Relaxed structures from a DFT study of SiH3CH3 adsorbed on Si-terminated Mo3Si(110) precovered with 3.0 CO per nm²

They can include metastable forms and reference structures, such as a clean host or a free molecule. Learned potentials proposed many of the starting structures, and made any amorphous part.

A slab (C5H6Mo48O4Si25), relaxed in rev-vdW-DF2 with the first 32 atoms held:
88
Lattice="11.9807 0 0 -3.9936 11.2955 0 0 0 27.5" pbc="T T F"
Si 5.99 0 6
Si 9.984 1.412 6
Si 1.997 2.824 6
Si 5.99 4.236 6
Si -1.997 5.648 6
Si 1.997 7.06 6
Si 5.99 8.472 6
Si -1.997 9.884 6
Mo 0.499 0.706 6.865
Mo 3.494 0.706 6.865
Mo -0.499 3.53 6.865
Mo 8.486 3.53 6.865
Mo 4.493 6.354 6.865
Mo 7.488 6.354 6.865
Mo 0.499 9.178 6.865
Mo 3.494 9.178 6.865
Mo 7.987 0.706 7.729
Mo 5.99 2.118 7.729
Mo 3.994 3.53 7.729
Mo 1.997 4.942 7.729
Mo 0 6.354 7.729
Mo -1.997 7.766 7.729
Mo 7.987 9.178 7.729
Mo 5.99 10.589 7.729
Mo 1.498 2.118 8.594
Mo 10.483 2.118 8.594
Mo 6.489 4.942 8.594
Mo 9.485 4.942 8.594
Mo 2.496 7.766 8.594
Mo 5.491 7.766 8.594
Mo -1.498 10.589 8.594
Mo 1.498 10.589 8.594
Si 0.003 0 9.437
Si 3.986 1.413 9.43
Si 7.992 2.813 9.424
Si -0.001 4.238 9.436
Si 3.996 5.651 9.428
Si 7.99 7.055 9.427
Si -0.003 8.478 9.43
Si 3.993 9.883 9.428
Mo 9.434 0.626 10.322
Mo 6.513 0.8 10.315
Mo 5.465 3.423 10.308
Mo 2.548 3.614 10.321
Mo 1.402 6.294 10.312
Mo -1.449 6.44 10.324
Mo -2.542 9.1 10.321
Mo 6.586 9.233 10.312
Mo 7.974 4.918 11.129
Mo 5.992 6.341 11.142
Mo 4.007 7.776 11.126
Mo 1.985 9.185 11.148
Mo 1.996 0.709 11.157
Mo 0.007 2.127 11.159
Mo 9.992 3.528 11.151
Mo -0.007 10.592 11.159
Mo 3.582 5.058 12.036
Mo 4.407 10.467 12.032
Mo 8.388 7.612 12.24
Mo -0.399 7.867 12.246
Mo 4.381 2 12.259
Mo 7.59 2.232 12.264
Mo 0.412 4.873 12.29
Mo 7.575 10.717 12.278
Si 9.973 5.671 12.636
Si 2.019 6.997 12.624
Si 6.053 0.07 12.675
Si 9.957 1.363 12.674
Si 2.017 2.906 12.685
Si 5.926 4.158 12.671
Si 6.03 8.557 12.663
Si -2.043 9.799 12.675
H 0.526 4.786 14.099
H -0.559 7.936 14.056
C 4.351 2.082 14.283
C 7.603 2.151 14.287
C 8.395 7.633 14.259
C 7.452 10.708 14.299
Si -0.003 6.372 14.452
H -1.249 6.046 15.229
O 4.328 2.1 15.439
O 7.615 2.133 15.443
H 2.288 6.917 15.448
O 8.389 7.632 15.416
O 7.411 10.718 15.454
C 1.262 6.75 15.803
H 0.927 7.647 16.346
H 1.272 5.906 16.51

A slab (C5H6Mo48O4Si25), relaxed in rev-vdW-DF2 with the first 32 atoms held:
88
Lattice="11.9807 0 0 -3.9936 11.2955 0 0 0 27.5" pbc="T T F"
Si 5.99 0 6
Si 9.984 1.412 6
Si 1.997 2.824 6
Si 5.99 4.236 6
Si -1.997 5.648 6
Si 1.997 7.06 6
Si 5.99 8.472 6
Si -1.997 9.884 6
Mo 0.499 0.706 6.865
Mo 3.494 0.706 6.865
Mo -0.499 3.53 6.865
Mo 8.486 3.53 6.865
Mo 4.493 6.354 6.865
Mo 7.488 6.354 6.865
Mo 0.499 9.178 6.865
Mo 3.494 9.178 6.865
Mo 7.987 0.706 7.729
Mo 5.99 2.118 7.729
Mo 3.994 3.53 7.729
Mo 1.997 4.942 7.729
Mo 0 6.354 7.729
Mo -1.997 7.766 7.729
Mo 7.987 9.178 7.729
Mo 5.99 10.589 7.729
Mo 1.498 2.118 8.594
Mo 10.483 2.118 8.594
Mo 6.489 4.942 8.594
Mo 9.485 4.942 8.594
Mo 2.496 7.766 8.594
Mo 5.491 7.766 8.594
Mo -1.498 10.589 8.594
Mo 1.498 10.589 8.594
Si 11.974 0.008 9.433
Si 3.998 1.41 9.428
Si 7.994 2.828 9.441
Si -0.003 4.227 9.432
Si 4.001 5.634 9.426
Si 7.978 7.067 9.426
Si 0.002 8.475 9.424
Si 3.992 9.885 9.436
Mo 9.432 0.637 10.322
Mo 6.545 0.78 10.317
Mo 5.455 3.452 10.322
Mo 2.591 3.577 10.314
Mo 1.468 6.239 10.311
Mo -1.469 6.465 10.313
Mo -2.596 9.117 10.308
Mo 6.533 9.27 10.326
Mo 1.985 0.698 11.148
Mo 3.976 7.744 11.127
Mo 1.99 9.155 11.144
Mo 0.003 10.585 11.129
Mo 0.003 2.12 11.166
Mo 9.993 3.553 11.157
Mo 8.002 4.967 11.153
Mo 6 6.357 11.153
Mo 0.426 4.86 12.073
Mo -0.43 7.847 12.074
Mo 4.394 1.965 12.236
Mo 7.597 2.268 12.248
Mo 3.595 5.072 12.262
Mo 8.385 7.694 12.267
Mo 4.385 10.454 12.257
Mo 7.588 10.686 12.258
Si 5.969 8.509 12.638
Si -1.974 9.816 12.631
Si 6.031 0.058 12.652
Si 9.945 1.33 12.669
Si 2.039 2.914 12.668
Si 5.95 4.174 12.664
Si -1.95 5.737 12.694
Si 1.941 6.997 12.683
H 8.6 7.578 14.058
H 7.494 10.714 14.087
C 4.364 1.974 14.259
C 7.583 2.33 14.268
C 3.478 5.096 14.282
C 4.346 10.549 14.269
Si 8.047 9.152 14.454
H -2.686 9.524 15.211
O 4.338 1.961 15.415
O 7.594 2.386 15.423
O 3.441 5.126 15.438
O 4.304 10.596 15.425
H 5.859 8.311 15.476
C 6.829 8.695 15.819
H 7.314 7.904 16.414
H 6.652 9.56 16.474

A slab (C5H6Mo48O4Si25), relaxed in rev-vdW-DF2 with the first 32 atoms held:
88
Lattice="11.9807 0 0 -3.9936 11.2955 0 0 0 27.5" pbc="T T F"
Si 5.99 0 6
Si 9.984 1.412 6
Si 1.997 2.824 6
Si 5.99 4.236 6
Si -1.997 5.648 6
Si 1.997 7.06 6
Si 5.99 8.472 6
Si -1.997 9.884 6
Mo 0.499 0.706 6.865
Mo 3.494 0.706 6.865
Mo -0.499 3.53 6.865
Mo 8.486 3.53 6.865
Mo 4.493 6.354 6.865
Mo 7.488 6.354 6.865
Mo 0.499 9.178 6.865
Mo 3.494 9.178 6.865
Mo 7.987 0.706 7.729
Mo 5.99 2.118 7.729
Mo 3.994 3.53 7.729
Mo 1.997 4.942 7.729
Mo 0 6.354 7.729
Mo -1.997 7.766 7.729
Mo 7.987 9.178 7.729
Mo 5.99 10.589 7.729
Mo 1.498 2.118 8.594
Mo 10.483 2.118 8.594
Mo 6.489 4.942 8.594
Mo 9.485 4.942 8.594
Mo 2.496 7.766 8.594
Mo 5.491 7.766 8.594
Mo -1.498 10.589 8.594
Mo 1.498 10.589 8.594
Si 0.006 0.008 9.435
Si 3.994 1.412 9.439
Si 7.99 2.821 9.418
Si 0.002 4.237 9.438
Si 3.998 5.651 9.429
Si 7.989 7.065 9.434
Si 0.003 8.476 9.422
Si 3.996 9.892 9.436
Mo 9.397 0.657 10.316
Mo 6.538 0.772 10.322
Mo 5.471 3.421 10.309
Mo 2.551 3.611 10.319
Mo 1.404 6.293 10.312
Mo -1.444 6.435 10.323
Mo -2.515 9.074 10.315
Mo 6.549 9.261 10.318
Mo 7.979 4.937 11.128
Mo 5.996 6.351 11.143
Mo 4.004 7.78 11.128
Mo 2.003 0.706 11.152
Mo 0.004 2.132 11.16
Mo 9.995 3.538 11.15
Mo 1.99 9.178 11.152
Mo -0.001 10.585 11.158
Mo 3.58 5.056 12.042
Mo 7.581 10.708 12.04
Mo 7.594 2.267 12.224
Mo -0.393 7.863 12.24
Mo 4.391 1.998 12.269
Mo 0.411 4.868 12.283
Mo 8.392 7.646 12.276
Mo 4.412 10.46 12.273
Si 9.968 5.688 12.643
Si 2.023 6.997 12.628
Si 6.039 0.07 12.673
Si 9.953 1.325 12.671
Si 2.025 2.906 12.683
Si 5.923 4.173 12.665
Si 6.026 8.522 12.67
Si -2.052 9.804 12.675
H 0.52 4.798 14.095
H -0.546 7.955 14.051
C 7.624 2.313 14.247
C 4.37 2.118 14.291
C 8.423 7.788 14.292
C 4.523 10.481 14.293
Si 0 6.386 14.447
H -1.245 6.059 15.225
O 4.354 2.158 15.446
O 7.654 2.358 15.402
H 2.271 7.024 15.437
O 8.441 7.844 15.448
O 4.557 10.477 15.449
C 1.265 6.769 15.797
H 0.882 7.615 16.389
H 1.345 5.895 16.462

A slab (C5H6Mo48O4Si25), relaxed in rev-vdW-DF2 with the first 32 atoms held:
88
Lattice="11.9807 0 0 -3.9936 11.2955 0 0 0 27.5" pbc="T T F"
Si 5.99 0 6
Si 9.984 1.412 6
Si 1.997 2.824 6
Si 5.99 4.236 6
Si -1.997 5.648 6
Si 1.997 7.06 6
Si 5.99 8.472 6
Si -1.997 9.884 6
Mo 0.499 0.706 6.865
Mo 3.494 0.706 6.865
Mo -0.499 3.53 6.865
Mo 8.486 3.53 6.865
Mo 4.493 6.354 6.865
Mo 7.488 6.354 6.865
Mo 0.499 9.178 6.865
Mo 3.494 9.178 6.865
Mo 7.987 0.706 7.729
Mo 5.99 2.118 7.729
Mo 3.994 3.53 7.729
Mo 1.997 4.942 7.729
Mo 0 6.354 7.729
Mo -1.997 7.766 7.729
Mo 7.987 9.178 7.729
Mo 5.99 10.589 7.729
Mo 1.498 2.118 8.594
Mo 10.483 2.118 8.594
Mo 6.489 4.942 8.594
Mo 9.485 4.942 8.594
Mo 2.496 7.766 8.594
Mo 5.491 7.766 8.594
Mo -1.498 10.589 8.594
Mo 1.498 10.589 8.594
Si 0.007 -0.001 9.43
Si 3.997 1.406 9.43
Si 7.989 2.828 9.428
Si 0 4.235 9.428
Si 3.982 5.648 9.424
Si 7.982 7.061 9.427
Si -0.001 8.474 9.437
Si 3.996 9.883 9.436
Mo 9.46 0.596 10.312
Mo 6.551 0.783 10.321
Mo 5.399 3.47 10.308
Mo 2.577 3.584 10.315
Mo 1.439 6.279 10.322
Mo -1.478 6.463 10.312
Mo -2.554 9.108 10.321
Mo 6.555 9.252 10.324
Mo 0.011 2.109 11.148
Mo 9.989 3.546 11.126
Mo 7.974 4.939 11.142
Mo 5.972 6.333 11.129
Mo 2.002 0.7 11.159
Mo 3.989 7.773 11.151
Mo 2.003 9.188 11.159
Mo 0.004 10.59 11.157
Mo 7.568 2.239 12.036
Mo 0.413 4.82 12.032
Mo 8.374 7.622 12.24
Mo 7.55 10.717 12.247
Mo 4.419 1.973 12.259
Mo 3.568 5.076 12.264
Mo -0.408 7.89 12.279
Mo 4.457 10.486 12.29
Si 9.917 1.412 12.624
Si 6.016 8.469 12.636
Si 6.061 0.046 12.685
Si 2.042 2.907 12.675
Si 5.939 4.149 12.67
Si -1.929 5.713 12.663
Si 1.96 7.018 12.674
Si -2.061 9.812 12.675
H 4.338 10.562 14.098
H 7.669 10.59 14.057
C 4.505 1.971 14.283
C 3.489 5.061 14.287
C 8.39 7.633 14.259
C -0.377 7.775 14.299
Si 6.01 10.595 14.453
H 6.112 9.313 15.232
H 9.84 1.652 15.436
O 4.529 1.956 15.439
O 3.469 5.066 15.443
O 8.391 7.626 15.416
O -0.355 7.741 15.454
C 9.946 0.621 15.8
H 10.876 0.552 16.385
H 9.102 0.4 16.471

A slab (C5H6Mo48O4Si25), relaxed in rev-vdW-DF2 with the first 32 atoms held:
88
Lattice="11.9807 0 0 -3.9936 11.2955 0 0 0 27.5" pbc="T T F"
Si 5.99 0 6
Si 9.984 1.412 6
Si 1.997 2.824 6
Si 5.99 4.236 6
Si -1.997 5.648 6
Si 1.997 7.06 6
Si 5.99 8.472 6
Si -1.997 9.884 6
Mo 0.499 0.706 6.865
Mo 3.494 0.706 6.865
Mo -0.499 3.53 6.865
Mo 8.486 3.53 6.865
Mo 4.493 6.354 6.865
Mo 7.488 6.354 6.865
Mo 0.499 9.178 6.865
Mo 3.494 9.178 6.865
Mo 7.987 0.706 7.729
Mo 5.99 2.118 7.729
Mo 3.994 3.53 7.729
Mo 1.997 4.942 7.729
Mo 0 6.354 7.729
Mo -1.997 7.766 7.729
Mo 7.987 9.178 7.729
Mo 5.99 10.589 7.729
Mo 1.498 2.118 8.594
Mo 10.483 2.118 8.594
Mo 6.489 4.942 8.594
Mo 9.485 4.942 8.594
Mo 2.496 7.766 8.594
Mo 5.491 7.766 8.594
Mo -1.498 10.589 8.594
Mo 1.498 10.589 8.594
Si -0.002 0.008 9.43
Si 3.994 1.403 9.434
Si 7.984 2.831 9.433
Si 0 4.224 9.425
Si 3.998 5.643 9.439
Si 7.979 7.055 9.425
Si 0.004 8.463 9.43
Si 3.986 9.888 9.43
Mo 9.386 0.654 10.312
Mo 6.53 0.782 10.323
Mo 5.447 3.453 10.318
Mo 2.591 3.578 10.314
Mo 1.454 6.264 10.319
Mo -1.428 6.445 10.32
Mo -2.537 9.075 10.312
Mo 6.515 9.288 10.316
Mo 1.988 0.681 11.147
Mo 9.987 3.543 11.143
Mo 7.998 4.963 11.147
Mo 3.993 7.769 11.145
Mo 1.988 9.165 11.144
Mo -0.012 10.558 11.142
Mo -0.003 2.109 11.151
Mo 5.992 6.369 11.157
Mo 0.42 4.82 12.034
Mo 8.421 7.69 12.077
Mo 7.545 10.676 12.074
Mo 4.394 1.962 12.238
Mo 7.586 2.272 12.231
Mo 3.578 5.064 12.275
Mo -0.416 7.859 12.265
Mo 4.389 10.458 12.264
Si 6.026 0.048 12.663
Si 9.938 1.323 12.661
Si 2.035 2.898 12.661
Si 5.938 4.177 12.662
Si -1.942 5.723 12.682
Si 1.963 7 12.672
Si 6.04 8.529 12.684
Si -2.058 9.815 12.678
H -0.653 7.589 14.078
C 4.363 1.916 14.258
C 7.595 2.272 14.254
C 3.439 5.051 14.293
C 4.478 10.438 14.285
H 0.961 9.637 14.679
Si 0.137 8.48 15.13
O 4.327 1.866 15.414
O 7.61 2.285 15.411
O 3.385 5.055 15.449
O 4.501 10.41 15.441
H 1.004 7.451 15.775
H -1.839 9.831 15.828
C -1.253 9.01 16.266
H -1.933 8.172 16.477
H -0.829 9.361 17.219

A slab (C5H6Mo48O4Si25), relaxed in rev-vdW-DF2 with the first 32 atoms held:
88
Lattice="11.9807 0 0 -3.9936 11.2955 0 0 0 27.5" pbc="T T F"
Si 5.99 0 6
Si 9.984 1.412 6
Si 1.997 2.824 6
Si 5.99 4.236 6
Si -1.997 5.648 6
Si 1.997 7.06 6
Si 5.99 8.472 6
Si -1.997 9.884 6
Mo 0.499 0.706 6.865
Mo 3.494 0.706 6.865
Mo -0.499 3.53 6.865
Mo 8.486 3.53 6.865
Mo 4.493 6.354 6.865
Mo 7.488 6.354 6.865
Mo 0.499 9.178 6.865
Mo 3.494 9.178 6.865
Mo 7.987 0.706 7.729
Mo 5.99 2.118 7.729
Mo 3.994 3.53 7.729
Mo 1.997 4.942 7.729
Mo 0 6.354 7.729
Mo -1.997 7.766 7.729
Mo 7.987 9.178 7.729
Mo 5.99 10.589 7.729
Mo 1.498 2.118 8.594
Mo 10.483 2.118 8.594
Mo 6.489 4.942 8.594
Mo 9.485 4.942 8.594
Mo 2.496 7.766 8.594
Mo 5.491 7.766 8.594
Mo -1.498 10.589 8.594
Mo 1.498 10.589 8.594
Si 0.011 0.001 9.43
Si 3.99 1.409 9.43
Si 7.984 2.835 9.43
Si -0.003 4.231 9.44
Si 3.988 5.655 9.437
Si 7.985 7.056 9.43
Si 0.008 8.469 9.438
Si 3.989 9.877 9.436
Mo 9.421 0.616 10.312
Mo 6.521 0.81 10.318
Mo 5.4 3.475 10.312
Mo 2.575 3.585 10.314
Mo 1.445 6.278 10.326
Mo -1.472 6.447 10.313
Mo -2.518 9.075 10.311
Mo 6.575 9.242 10.318
Mo -0.007 2.106 11.147
Mo 9.973 3.52 11.147
Mo 1.996 0.693 11.156
Mo 7.974 4.936 11.155
Mo 5.986 6.356 11.151
Mo 4.005 7.782 11.154
Mo 2.008 9.194 11.156
Mo 0.004 10.588 11.151
Mo 0.415 4.825 12.043
Mo 7.548 2.21 12.07
Mo 4.459 10.542 12.131
Mo 7.554 10.677 12.069
Mo 4.394 1.979 12.245
Mo 8.387 7.627 12.244
Mo 3.568 5.076 12.266
Mo -0.398 7.88 12.268
Si 6.052 0.057 12.687
Si 9.938 1.348 12.687
Si 2.028 2.905 12.669
Si 5.936 4.151 12.673
Si -1.931 5.707 12.668
Si 1.97 7.022 12.676
Si 6.021 8.548 12.687
Si -2.059 9.803 12.671
C 4.433 1.96 14.272
C 3.484 5.067 14.289
C 8.345 7.664 14.271
C -0.387 7.797 14.291
O 4.43 1.94 15.427
O 3.458 5.067 15.445
O 8.317 7.658 15.426
O -0.377 7.769 15.447
H 0.097 5.024 15.659
H 1.088 3.592 16.04
H -0.677 3.549 16.282
C 0.217 4.184 16.36
Si 0.444 4.821 18.119
H 1.638 5.711 18.198
H -0.758 5.595 18.545
H 0.634 3.681 19.063

A slab (C5H6Mo48O4Si25), relaxed in rev-vdW-DF2 with the first 32 atoms held:
88
Lattice="11.9807 0 0 -3.9936 11.2955 0 0 0 27.5" pbc="T T F"
Si 5.99 0 6
Si 9.984 1.412 6
Si 1.997 2.824 6
Si 5.99 4.236 6
Si -1.997 5.648 6
Si 1.997 7.06 6
Si 5.99 8.472 6
Si -1.997 9.884 6
Mo 0.499 0.706 6.865
Mo 3.494 0.706 6.865
Mo -0.499 3.53 6.865
Mo 8.486 3.53 6.865
Mo 4.493 6.354 6.865
Mo 7.488 6.354 6.865
Mo 0.499 9.178 6.865
Mo 3.494 9.178 6.865
Mo 7.987 0.706 7.729
Mo 5.99 2.118 7.729
Mo 3.994 3.53 7.729
Mo 1.997 4.942 7.729
Mo 0 6.354 7.729
Mo -1.997 7.766 7.729
Mo 7.987 9.178 7.729
Mo 5.99 10.589 7.729
Mo 1.498 2.118 8.594
Mo 10.483 2.118 8.594
Mo 6.489 4.942 8.594
Mo 9.485 4.942 8.594
Mo 2.496 7.766 8.594
Mo 5.491 7.766 8.594
Mo -1.498 10.589 8.594
Mo 1.498 10.589 8.594
Si 0.004 0.006 9.439
Si 3.996 1.401 9.43
Si 7.991 2.827 9.43
Si -0.011 4.235 9.43
Si 3.998 5.654 9.435
Si 7.979 7.062 9.437
Si 0.002 8.476 9.429
Si 3.998 9.876 9.437
Mo 9.405 0.65 10.315
Mo 6.579 0.761 10.311
Mo 5.459 3.427 10.318
Mo 2.561 3.622 10.313
Mo 1.411 6.289 10.319
Mo -1.475 6.457 10.311
Mo -2.522 9.084 10.315
Mo 6.543 9.253 10.324
Mo 2.008 0.716 11.146
Mo 0.006 2.131 11.146
Mo 9.985 3.543 11.156
Mo 7.983 4.944 11.151
Mo 5.98 6.336 11.157
Mo 3.98 7.75 11.157
Mo 2 9.175 11.151
Mo 0.013 10.594 11.156
Mo 7.573 10.709 12.037
Mo 4.432 2.026 12.07
Mo 0.433 4.854 12.07
Mo 3.525 4.985 12.135
Mo 7.586 2.258 12.245
Mo -0.399 7.904 12.245
Mo 8.385 7.651 12.266
Mo 4.418 10.456 12.267
Si 6.046 0.086 12.671
Si 9.952 1.329 12.67
Si 2.043 2.888 12.687
Si 5.927 4.18 12.687
Si -1.934 5.728 12.671
Si 1.966 6.982 12.689
Si 6.017 8.509 12.673
Si -2.063 9.825 12.671
C 7.527 2.298 14.272
C 8.373 7.729 14.292
C -0.341 7.85 14.272
C 4.495 10.474 14.293
O 7.514 2.33 15.427
O 8.365 7.749 15.447
O -0.306 7.839 15.427
O 4.521 10.474 15.447
H 1.88 3.588 16.192
C 1.68 3.631 17.274
H 0.68 4.064 17.418
H 3.013 6.044 17.603
H 1.663 2.601 17.658
H 4.34 4.052 17.951
Si 2.989 4.656 18.153
H 2.712 4.735 19.616

A slab (C4Mo48O4Si24), relaxed in rev-vdW-DF2 with the first 32 atoms held:
80
Lattice="11.9807 0 0 -3.9936 11.2955 0 0 0 27.5" pbc="T T F"
Si 5.99 0 6
Si 9.984 1.412 6
Si 1.997 2.824 6
Si 5.99 4.236 6
Si -1.997 5.648 6
Si 1.997 7.06 6
Si 5.99 8.472 6
Si -1.997 9.884 6
Mo 0.499 0.706 6.865
Mo 3.494 0.706 6.865
Mo -0.499 3.53 6.865
Mo 8.486 3.53 6.865
Mo 4.493 6.354 6.865
Mo 7.488 6.354 6.865
Mo 0.499 9.178 6.865
Mo 3.494 9.178 6.865
Mo 7.987 0.706 7.729
Mo 5.99 2.118 7.729
Mo 3.994 3.53 7.729
Mo 1.997 4.942 7.729
Mo 0 6.354 7.729
Mo -1.997 7.766 7.729
Mo 7.987 9.178 7.729
Mo 5.99 10.589 7.729
Mo 1.498 2.118 8.594
Mo 10.483 2.118 8.594
Mo 6.489 4.942 8.594
Mo 9.485 4.942 8.594
Mo 2.496 7.766 8.594
Mo 5.491 7.766 8.594
Mo -1.498 10.589 8.594
Mo 1.498 10.589 8.594
Si 0.012 0.001 9.43
Si 3.99 1.409 9.429
Si 7.984 2.835 9.429
Si -0.004 4.23 9.438
Si 3.989 5.655 9.437
Si 7.986 7.056 9.429
Si 0.008 8.469 9.437
Si 3.989 9.877 9.434
Mo 9.42 0.614 10.311
Mo 6.522 0.809 10.318
Mo 5.401 3.474 10.311
Mo 2.576 3.585 10.314
Mo 1.445 6.278 10.323
Mo -1.471 6.447 10.314
Mo -2.518 9.074 10.311
Mo 6.577 9.242 10.318
Mo -0.005 2.105 11.146
Mo 9.974 3.519 11.146
Mo 1.997 0.693 11.156
Mo 7.975 4.937 11.155
Mo 5.988 6.357 11.15
Mo 4.008 7.782 11.157
Mo 2.008 9.196 11.156
Mo 0.004 10.587 11.15
Mo 0.415 4.821 12.036
Mo 7.55 2.21 12.069
Mo 4.461 10.544 12.131
Mo 7.555 10.677 12.07
Mo 4.397 1.979 12.246
Mo 8.389 7.627 12.245
Mo 3.569 5.075 12.266
Mo -0.396 7.88 12.265
Si 6.053 0.055 12.686
Si 9.939 1.347 12.683
Si 2.03 2.906 12.67
Si 5.936 4.151 12.67
Si -1.929 5.705 12.669
Si 1.972 7.022 12.671
Si 6.023 8.548 12.687
Si -2.057 9.803 12.671
C 4.477 1.956 14.271
C 3.484 5.06 14.29
C 8.352 7.673 14.271
C -0.374 7.786 14.289
O 4.502 1.933 15.426
O 3.459 5.063 15.445
O 8.33 7.675 15.426
O -0.358 7.759 15.444
